Simulation summary

DFT-LDA run on K2NaCoN6O12 in Fm-3, neutral H_i center, calculated in a cell of 44 atoms finished: net spin moment of the cell = 1 μB, largest spin moment on one atom = 0.421 μB
DFT (PBEsol) run on Ca4OCl6 in P63mc, N_O center, 1 out of 4 finished: net spin moment of the cell = 1 μB, largest spin moment on one atom = 0.735 μB
LDA+U run on NaVO2F2 in P21, Ti_V center, 1 out of 4 finished: net spin moment of the cell = 1 μB, largest spin moment on one atom = 0.777 μB
DFT (PBEsol) run on Sr2AlBiO6 in P21/c, neutral V_Bi center, calculated in a cell of 40 atoms (remark: doubtful: two programs disagree under PBEsol) finished: net spin moment of the cell = 5 μB
LDA+U run on ilmenite NiTiO3, Ir_Ti center, 1 out of 8 (remark: not the ground state) finished: net spin moment of the cell = 15 μB, largest spin moment on one atom = 1.659 μB
MGGAC run on InCdTiCl6 in P312, neutral Cl vacancy, 27-atom cell finished: net spin moment of the cell = 4 μB, largest spin moment on one atom = 1.240 μB
r2SCAN+D4 run on Ga2BiSbO8 in Cmmm, neutral V_Bi center, calculated in a cell of 48 atoms finished: net spin moment of the cell = 5 μB, largest spin moment on one atom = 0.847 μB
DFT (PBEsol) run on polar orthorhombic HfO2 in Pca21, Y_Hf center, 25% Y doping finished: net spin moment of the cell = 1 μB, largest spin moment on one atom = 0.252 μB
TASK run on SrV2O5 in P21/m, neutral Vac_O center (next to 3 V), calculated in a cell of 32 atoms finished: net spin moment of the cell = 0.000 μB, largest spin moment on one atom = 1.144 μB
r2SCAN meta-GGA run on Mg6S5Se in C2/m, As_S center (site 2 of 3), 1 out of 20 finished: net spin moment of the cell = 1 μB, largest spin moment on one atom = 0.416 μB
HSE12s run on In3Ga2N5 in Cm, neutral In vacancy (site 1 of 3), 30-atom cell finished: net spin moment of the cell = 3 μB, largest spin moment on one atom = 0.602 μB
rVV10 run on Sn2Ge6Se7Te in Cm, Al substituting for Ge (site 1 of 5), 1 in 12 finished: net spin moment of the cell = 1 μB, largest spin moment on one atom = 0.197 μB
r2SCAN+D4 run on Cd7Se3Te4 in R3m, Sb_Se center (site 1 of 3), 1 out of 9 (remark: doubtful: the moment doesn't fit the electron count, so bands are partly filled on this k-mesh) finished: net spin moment of the cell = 0.556 μB, largest spin moment on one atom = 0.124 μB
DFT-LDA run on Ga2SeS, Sb substituting for Se in a sheet, 1 in 8 finished: net spin moment of the cell = 0.997 μB, largest spin moment on one atom = 0.171 μB
DFT (PBEsol) run on chalcopyrite AgGaS2 in I-42d, Zr_Ga center, 25% Zr doping (remark: doubtful: the moment doesn't fit the electron count, so bands are partly filled on this k-mesh) finished: net spin moment of the cell = 0.762 μB, largest spin moment on one atom = 0.319 μB
r2SCAN+rVV10 run on SnGeS3 in P21/c, Br_S center (site 2 of 3), 1 out of 24 finished: net spin moment of the cell = 1 μB, largest spin moment on one atom = 0.174 μB
optB88-vdW run on Ba2ScBiO6 in R-3, neutral Li interstitial, 30-atom cell (remark: doubtful: the moment doesn't fit the electron count, so bands are partly filled on this k-mesh) finished: net spin moment of the cell = 0.637 μB, largest spin moment on one atom = 0.115 μB
DFT (PBEsol) run on YI3, neutral V_I center (2-fold site) in a sheet, calculated in a cell of 32 atoms finished: net spin moment of the cell = 1 μB, largest spin moment on one atom = 0.212 μB
MS0 run on SrB4O7 in Pmn21, F substituting for O (site 3 of 4), 1 in 28 finished: net spin moment of the cell = 1 μB, largest spin moment on one atom = 0.383 μB
r2SCAN+D3(BJ) run on TlGeSbBr6 in P312, neutral Cu_i center, calculated in a cell of 27 atoms finished: net spin moment of the cell = 1 μB, largest spin moment on one atom = 0.134 μB
DFT (PBEsol) run on ordered SrHf0.75Zr0.25O3 in P-1, As_O center (site 6 of 6), 1 out of 24 finished: net spin moment of the cell = 1 μB, largest spin moment on one atom = 0.400 μB
r2SCAN+D3(BJ) run on Lu2ZnO4 in C2/m, Al_Zn center, 1 out of 4 finished: net spin moment of the cell = 1 μB, largest spin moment on one atom = 0.077 μB
DFT (PBEsol) run on Fe2PtNi in I4/mmm, neutral V_Fe center, calculated in a cell of 32 atoms (remark: doubtful) finished: net spin moment of the cell = 48.57 μB
optB88-vdW run on In5Ga2As7 in R3m, neutral In vacancy (site 2 of 5), 42-atom cell (remark: doubtful: the moment doesn't fit the electron count, so bands are partly filled on this k-mesh) finished: net spin moment of the cell = 0.709 μB, largest spin moment on one atom = 0.090 μB